With MACE-MPA-0 (machine-learned potential), we obtain for Ge5Si3C2 (R3m) a bulk modulus of 78 GPa.